Simulation summary

Formula & Symmetry & Functional & Lowest optical phonon at the zone centre (negative if imaginary) [cm⁻¹] \\
\hline
monoclinic SiAs & C2/m & PET-OMat-S+D3(BJ) (machine-learned potential) & 61.61 \\